Calculated properties

Within r²SCAN, the Si-doped (10$\bar{1}$3)[1$\bar{2}$10] symmetric tilt grain boundary in hcp Ru (1.5 solute atoms/nm²) (remark: this method missed its lab check) is found to have a lowest segregation energy E$_{seg}$,min with respect to the most stable solute site in bulk Ru (negative if bound) of -0.70 eV.